DFT results

Q: What does PET-OMAD-S (machine-learned potential) give for orthorhombic Ta₂TiVSi₄ (space group Pmm2)?
A: The compression modulus is 172 GPa.

Task: estimate the PET-OMAD-S (machine-learned potential) result for trigonal RbKCsRhH₆ (space group P3m1).
Answer: compression modulus 11 GPa

Q: What does PET-OMAD-S (machine-learned potential) give for orthorhombic SrMg₃O₄ (space group Cmmm)?
A: The compression modulus is 130 GPa.

Task: estimate the DFT (PBEsol) result for rhombohedral HgGeCl₆ (space group R3̄).
Answer: compression modulus 26 GPa

Task: estimate the PET-OMat-S (machine-learned potential) result for rhombohedral ordered In₀.₆Ga₀.₄P (space group R3m).
Answer: compression modulus 63 GPa

Q: What does PET-MAD-S 1.6+D3(BJ) (machine-learned potential) give for rhombohedral InAl₄P₄As (space group R3m)?
A: The compression modulus is 76 GPa.

Task: estimate the DFT (PBEsol) result for CaNiRuSi2 (space group I-4m2).
Answer: compression modulus 128 GPa

Q: What does DFT (PBEsol) give for tetragonal Ag₂InGaSe₄ (space group I4̄2m)?
A: The compression modulus is 57 GPa.